Relaxed structures from a DFT study of interstitial O near the interface of monoclinic HfO2(001) on amorphous SiO2

They can include metastable forms and reference structures, such as a clean host or a free molecule. Learned potentials proposed many of the starting structures, and made any amorphous part.

A periodic cell (Hf100O357Si78), relaxed in HSE06:
535
Lattice="11.5873 11.5557 0 -11.3424 11.5557 0 0 0 26.6217" pbc="T T T"
O -0.988 1.831 0.126
O 0.511 4.075 0.057
O 2.872 8.632 0.102
O -3.537 8.827 0.095
O 7.938 8.815 0.115
O -8.029 11.315 0.094
O 3.458 11.321 0.1
O -0.844 13.37 0.118
O 0.636 15.624 0.071
O 2.996 20.186 0.119
O 1.168 6.732 0.207
O 1.282 18.286 0.219
O -5.167 15.688 0.299
O 6.304 15.699 0.324
O -1.849 5.299 0.501
O 0.588 9.312 0.521
O -8.562 13.846 0.52
O 2.916 13.851 0.53
O -1.702 16.856 0.527
O 0.709 20.862 0.538
O -3.894 11.808 0.628
Hf -5.785 11.4 0.688
Hf 5.692 11.396 0.698
O 7.581 11.794 0.666
O -6.019 7.005 0.78
O 5.438 7.006 0.805
Hf 3.523 6.773 0.982
Hf -1.468 9.009 0.973
Hf 3.661 18.33 0.989
Hf -1.345 20.565 0.992
Hf 0.78 2.229 1.226
Hf 0.912 13.784 1.23
Hf -3.575 16.039 1.249
Hf -3.689 4.473 1.271
Hf -2.22 12.333 1.408
Hf 9.252 12.335 1.441
Hf -6.604 14.74 1.373
Hf 4.872 14.741 1.406
Hf 0.132 5.586 1.58
Hf -9.055 10.1 1.566
Hf 2.423 10.1 1.562
Hf 0.256 17.135 1.595
Hf -4.637 7.979 1.674
Hf 6.825 7.983 1.69
O 3.626 4.88 1.753
O -10.151 11.865 1.784
O 1.334 11.871 1.786
O -3.015 14.24 1.815
O 8.438 14.225 1.837
O 3.76 16.44 1.777
O -5.6 9.72 1.888
O 5.868 9.727 1.905
O -0.834 7.347 1.998
O -0.709 18.902 2.013
O -5.86 13.005 2.347
O -1.325 10.688 2.406
O 10.142 10.683 2.428
O 5.618 13.003 2.391
O 0.922 3.78 2.536
O -3.704 6.163 2.471
O -3.585 17.72 2.468
O -8.166 8.36 2.584
O 3.308 8.37 2.583
O 1.05 15.328 2.555
O -0.634 1.749 2.745
O -2.839 8.668 2.712
O 8.625 8.669 2.736
O -0.505 13.298 2.747
O 1.714 6.283 2.786
O -7.585 10.966 2.769
O 3.879 10.971 2.792
O -5.023 15.576 2.82
O 6.44 15.57 2.842
O 1.83 17.825 2.81
O -1.112 5.126 3.237
O -7.764 14.415 3.235
O 3.693 14.403 3.249
O -1.001 16.666 3.237
O 1.268 9.745 3.272
O -3.189 12.112 3.282
O 8.305 12.118 3.347
O 1.395 21.298 3.298
O -5.556 7.579 3.499
O 5.927 7.597 3.523
Hf 2.647 4.622 3.68
Hf -1.952 6.977 3.712
Hf -6.608 9.345 3.742
Hf -11.12 11.556 3.665
Hf 0.364 11.562 3.66
Hf -4.176 13.85 3.68
Hf 7.289 13.85 3.718
Hf 2.767 16.167 3.7
Hf -1.833 18.521 3.719
Hf 4.866 9.36 3.763
Hf -7.351 12.608 4.023
Hf 1.798 7.94 4.131
Hf -2.773 10.301 4.094
Hf 8.685 10.286 4.138
Hf 4.124 12.608 4.057
Hf 1.912 19.479 4.14
Hf -0.587 3.355 4.157
Hf -5.12 5.686 4.183
Hf -0.459 14.902 4.165
Hf -5.004 17.244 4.176
O -4.784 10.03 4.45
O 2.09 12.346 4.422
O -9.389 12.367 4.387
O -2.591 3.085 4.49
O 4.343 5.419 4.457
O -0.211 7.582 4.547
O 6.675 10.054 4.481
O -2.463 14.582 4.513
O 4.469 16.943 4.483
O -0.098 19.116 4.565
O -0.894 10.561 5.046
O -5.457 12.877 5.021
O 1.333 3.649 5.08
O -3.219 5.933 5.118
O 10.576 10.546 5.077
O 6.028 12.862 5.087
O 1.456 15.187 5.112
O -3.1 17.484 5.123
O -7.796 8.246 5.16
O 3.678 8.261 5.17
O -0.304 1.462 5.325
O -7.062 10.721 5.333
O -0.156 13.024 5.344
O 2.096 6.101 5.382
O -2.485 8.393 5.363
O 4.403 10.73 5.368
O -4.71 15.339 5.372
O 6.748 15.331 5.402
O 2.214 17.622 5.407
O -2.367 19.934 5.378
O 1.403 8.989 5.917
O -3.154 11.305 5.919
O -7.719 13.578 5.909
O 3.759 13.598 5.929
O 1.513 20.491 5.939
O -0.935 4.348 5.988
O 8.321 11.209 6.021
O -0.818 15.936 5.956
O -5.48 6.588 6.053
O 5.988 6.58 6.066
Hf 1.613 1.747 6.258
Hf -0.581 8.656 6.328
Hf -5.149 10.956 6.277
Hf 6.307 10.971 6.335
Hf 1.755 13.296 6.295
Hf -2.832 15.611 6.338
Hf -0.466 20.173 6.348
Hf -2.958 4.043 6.36
Hf 3.957 6.391 6.362
Hf 4.084 17.896 6.369
Hf -8.329 9.653 6.729
Hf -1.407 11.978 6.717
Hf 10.061 11.977 6.739
Hf -5.997 14.318 6.695
Hf 0.805 5.113 6.755
Hf -3.73 7.345 6.785
Hf 3.145 9.669 6.761
Hf 5.49 14.296 6.762
Hf 0.93 16.604 6.788
Hf -3.622 18.912 6.798
O -9.34 11.423 6.983
O 9.001 13.709 7.04
O 4.373 4.537 7.08
O -4.722 9.122 7.093
O 6.725 9.115 7.105
O 2.173 11.456 7.058
O -2.323 13.803 7.146
O -0.13 6.897 7.197
O 4.529 16.076 7.151
O -0.01 18.39 7.221
O -0.546 10.294 7.648
O -5.1 12.606 7.635
O 1.682 3.382 7.665
O 6.398 12.593 7.745
O 1.813 14.901 7.725
O -0.422 21.813 7.683
O -2.851 5.662 7.752
O -7.434 7.944 7.757
O 4.048 7.982 7.779
O -2.742 17.208 7.771
O 0.141 1.312 7.898
O -6.646 10.515 7.908
O 2.492 5.962 8.004
O -2.092 8.217 8.032
O 4.831 10.541 7.968
O 0.258 12.849 7.959
O -4.288 15.18 7.977
O 7.172 15.189 8.01
O 2.604 17.451 8.021
O -1.954 19.747 8.034
O 2.043 9.323 8.517
O -2.496 11.642 8.514
O -6.986 14.032 8.535
O 2.201 20.874 8.512
O -0.162 4.836 8.603
O 4.465 13.98 8.585
O -0.168 16.237 8.613
O -4.765 7.04 8.67
O 6.741 7.072 8.707
O 9.142 11.708 8.692
Hf -10.339 11.117 8.838
Hf 3.367 4.248 8.922
Hf -5.764 8.801 8.931
Hf 1.139 11.134 8.89
Hf -3.392 13.435 8.901
Hf 8.098 13.452 8.944
Hf 5.726 8.839 8.964
Hf 3.494 15.748 8.984
Hf -1.092 18.039 9.039
Hf -1.199 6.553 9.059
Hf -6.576 12.164 9.219
Hf 0.193 2.969 9.272
Hf -4.312 5.214 9.437
Hf -2.068 9.84 9.372
Hf 9.442 9.791 9.408
Hf 4.928 12.16 9.379
Hf 0.319 14.436 9.388
Hf -4.198 16.766 9.421
Hf 2.679 19.083 9.411
O -1.827 2.874 9.494
Hf 2.528 7.584 9.456
O -8.592 11.913 9.525
O -4.069 9.562 9.73
O 7.446 9.638 9.716
O 2.909 11.827 9.684
O -6.214 16.516 9.783
O 0.556 7.173 9.93
O -1.669 13.941 9.92
O 5.262 16.455 9.877
O 0.678 18.632 9.875
O 2.079 3.23 10.237
O -0.188 10.175 10.198
O -4.726 12.431 10.236
O 2.18 14.724 10.312
O 0.027 21.659 10.271
O 0.507 1.057 10.45
O -2.488 5.508 10.367
O -7.001 7.742 10.374
O 4.473 7.78 10.394
O 6.858 12.378 10.405
O -2.33 16.921 10.409
O -6.33 10.265 10.503
O -3.966 14.871 10.521
O 2.877 5.646 10.598
O 5.207 10.246 10.563
O 0.655 12.556 10.55
O 7.484 14.871 10.592
O 3.004 17.127 10.617
O -1.739 7.998 10.749
O -1.613 19.453 10.703
O -6.989 13.147 11.023
O 2.255 20.299 11.044
O 2.173 8.861 11.127
O -2.509 10.956 11.145
O 4.566 13.168 11.15
O -0.155 3.931 11.159
O 9.123 10.635 11.334
O -0.066 15.403 11.27
Hf -8.951 12.867 11.368
Hf -2.18 3.62 11.533
O -4.727 6.153 11.521
Hf 2.527 12.756 11.531
O -4.582 17.639 11.469
Hf 4.754 5.968 11.568
Hf -4.422 10.481 11.602
Hf -2.109 15.165 11.604
Hf 4.875 17.478 11.619
Hf 0.309 19.716 11.621
Hf 0.157 8.299 11.725
Hf 7.164 10.471 11.683
Hf 10.82 11.641 11.733
Hf -7.666 9.54 11.85
Hf -0.711 11.585 11.806
O 9.718 13.241 11.813
Hf -5.214 13.794 11.774
Hf 3.921 9.466 11.932
Hf 1.54 4.646 11.954
Hf 6.436 13.734 11.955
Hf 1.711 16.109 12.035
O -8.779 11.116 12.136
O 7.427 8.663 12.297
Hf -3.027 7.063 12.351
O -4.013 8.792 12.387
O 3.084 11.134 12.373
O -6.315 15.52 12.362
O 1.586 18.284 12.428
Hf -2.922 18.552 12.361
O 1.518 6.854 12.54
O 5.229 15.399 12.586
O -0.446 9.897 12.694
O 2.539 2.952 12.763
O 2.741 14.431 12.833
O -4.214 12.205 12.866
O -1.753 13.159 12.866
O -0.343 21.268 12.929
O -2.086 5.053 12.983
O 4.039 7.663 13.005
O -7.528 7.787 12.961
O -3.739 14.605 13.046
O 5.564 10.554 13.131
O -6.324 10.671 13.131
O 0.814 12.186 13.133
O 7.928 14.661 13.144
O -1.992 16.468 13.114
O -0.838 18.582 13.135
O -0.924 7.145 13.189
O 7.566 12.27 13.17
O 0.317 0.666 13.296
O 3.317 5.333 13.267
O 3.45 16.986 13.284
O 0.967 20.88 13.41
O -6.517 13.402 13.507
Si -7.384 14.922 13.471
Si 2.8 18.459 13.492
O 0.472 4.794 13.6
Si 2.744 6.84 13.588
Si 4.177 14.631 13.579
Si -3.174 13.212 13.662
O 4.996 13.152 13.694
O 0.614 16.296 13.668
Si -0.864 5.624 13.893
Si -0.734 17.111 13.931
Si 8.405 13.422 14.084
O 1.561 9.741 14.227
Si -6.633 11.873 14.177
O -3.393 6.965 14.328
Si 5.183 11.589 14.314
O -3.362 18.486 14.323
Si 0.772 11.205 14.411
O -1.591 1.911 14.478
Si -0.414 0.827 14.717
O -8.152 11.889 14.713
O 2.187 19.13 14.845
O 3.875 10.99 15.002
O -7.472 15.16 15.028
Si 1.232 20.427 15.025
O 2.293 7.351 15.055
O -0.72 10.959 15.051
O 3.898 15.019 15.078
O 10.328 11.077 15.192
O -3.376 13.11 15.268
O -1.054 5.404 15.491
Si 1.586 8.744 15.518
O -5.648 11.862 15.451
O -0.927 16.988 15.534
O 6.144 11.744 15.588
O 7.826 13.6 15.591
O -2.541 9.082 15.658
O 8.624 9.114 15.679
O 1.582 11.89 15.659
O -0.179 20.188 15.706
O 0.81 1.009 15.778
Si -3.301 7.635 15.769
O -9.591 10.048 15.787
Si -3.345 19.16 15.765
Si -9.206 11.62 15.891
O 0.046 8.602 15.962
Si -1.128 9.737 16.042
Si -1.309 21.313 16.063
Si 2.857 11.082 16.238
Si -4.692 12.899 16.244
O -4.781 7.83 16.376
O 6.526 7.76 16.399
Si 6.675 12.96 16.503
O -5.466 14.31 16.505
Si -6.859 15.152 16.504
O 2.438 9.555 16.641
Si 4.357 15.1 16.607
O 5.636 14.151 16.838
O 4.626 16.667 16.842
O 4.665 5.152 16.869
O -2.543 18.339 16.933
Si -1.289 5.796 17.037
O -2.555 6.789 16.958
Si -1.233 17.413 17.058
O -8.49 11.905 17.3
O -8.001 14.507 17.437
O -7.051 7.715 17.531
O -1.18 10.318 17.535
O 3.482 11.888 17.473
O 3.153 14.548 17.529
O 0.018 6.556 17.614
O 10.13 10.132 17.612
O 0.005 18.276 17.644
Si -5.537 8.294 17.706
O -4.321 12.265 17.681
O 4.413 7.694 17.758
Si 5.939 8.262 17.807
O -5.349 9.882 17.809
O 6.223 9.837 17.934
O 7.136 12.314 17.905
Si 4.093 17.753 17.91
Si 4.059 6.128 18.012
O 2.506 17.661 18.016
O -1.514 4.584 18.133
O 2.482 5.946 18.156
O -1.412 16.2 18.159
Si -8.502 13.216 18.254
Si 2.989 13.165 18.345
Si -4.577 10.998 18.683
O 1.446 12.946 18.72
O 1.333 1.828 18.773
Si 1.067 6.329 18.808
Si 6.884 11.007 18.838
Si 1.13 18 18.761
O -5.005 7.691 19.126
Si -1.52 10.515 19.087
O 6.571 7.617 19.166
Si 9.936 10.533 19.155
O -3.133 10.538 19.263
O 4.806 17.329 19.294
O 4.815 5.651 19.355
O 10.747 11.901 19.421
O -7.453 13.045 19.442
O 8.343 10.633 19.46
Si -0.898 4.339 19.642
O -0.863 11.897 19.586
O 3.968 13.233 19.614
Si -0.724 15.909 19.629
O 0.521 5.116 19.723
O 1.223 7.67 19.676
O 0.651 16.761 19.678
O 1.337 19.307 19.66
Si 0.218 1.471 19.887
O -5.577 11.279 19.92
Si 0.329 12.933 19.887
O -0.373 14.372 19.913
Si -5.528 6.465 20.035
O -0.836 9.323 19.951
O 5.783 11.273 19.989
O -0.667 2.801 20.05
Si 6.045 6.398 20.079
O -0.715 20.95 20.075
O -4.308 5.447 20.258
O -4.068 16.954 20.309
Si 0.615 8.879 20.527
O -9.749 10.142 20.48
O 1.679 10.113 20.481
Si -6.632 12.293 20.595
Si 0.758 20.485 20.565
Si 4.784 12.336 20.677
O -1.854 4.919 20.804
O -1.648 16.36 20.878
O -10.315 12.552 21.23
O 1.113 12.529 21.267
O -5.678 13.346 21.345
Si -3.305 5.034 21.458
O 5.444 6.844 21.525
O -6.114 6.871 21.498
O -7.78 11.602 21.537
O 5.79 13.32 21.453
Si -3.102 16.514 21.524
Si 2.047 11.232 21.612
Si -9.375 11.264 21.6
O 3.633 11.594 21.571
O -6.182 15.783 22.012
O 5.247 15.795 22.013
O 0.465 8.44 22.082
O -3.68 15.09 22.102
O 7.755 15.157 22.062
O 0.656 20.016 22.11
Si -5.198 14.534 22.304
Si 6.26 14.573 22.331
Si 5.001 5.726 22.608
O -3.291 6.211 22.593
Si 5.081 17.301 22.593
O -3.103 17.688 22.665
O -9.805 10.627 23.046
O 1.619 10.584 23.05
O 3.512 5.86 23.153
O 3.601 17.417 23.163
Si 0.678 9.294 23.434
Si 0.848 20.889 23.453
O -5.369 13.927 23.804
O -5.516 5.884 23.862
Si -4.105 6.631 23.944
O 6.141 14.013 23.857
O -5.366 17.401 23.89
O -0.757 9.755 23.984
Si -3.956 18.145 23.983
O -0.591 21.35 23.993
O -4.357 8.194 24.228
O 7.133 8.158 24.248
O -1.191 12.226 24.338
O -0.263 2.975 24.431
O 1.711 4.621 24.377
O 10.238 12.243 24.354
O -0.142 14.528 24.436
O 1.833 16.162 24.394
O -3.221 10.446 24.514
O 8.264 10.411 24.521
Si 3.209 5.15 24.585
O 1.312 8.39 24.609
O -7.864 12.97 24.586
O 3.647 12.986 24.603
Si 3.323 16.711 24.601
O 1.463 19.976 24.628
O -0.737 5.505 24.752
Si -1.686 10.757 24.817
Si 9.789 10.759 24.832
O -0.615 17.057 24.767
Si -6.567 13.945 24.866
Si 4.929 13.979 24.903
O -7.188 15.423 24.908
O 4.279 15.444 24.948
Si 0.321 4.343 25.069
Si 0.441 15.891 25.082
Si -0.396 1.607 25.229
O -3.302 6.038 25.22
Si -0.249 13.15 25.221
Si -4.211 9.417 25.294
Si 7.27 9.393 25.305
O -3.179 17.573 25.287
O -5.544 10.188 25.725
O 5.943 10.175 25.74
O -10.236 12.636 25.702
O 1.258 12.639 25.692
Si -1.786 6.213 25.751
O 3.436 6.168 25.756
O 3.539 17.742 25.762
Si -1.649 17.768 25.778
O -1.327 7.713 26.014
Si -8.597 12.641 25.992
Si 2.894 12.651 25.997
O -1.198 19.274 26.021
Si 1.372 8.214 26.206
Si 1.498 19.767 26.221
O -6.141 13.365 26.339
O -1.511 10.758 26.432
O 9.961 10.758 26.447
O 5.348 13.377 26.371
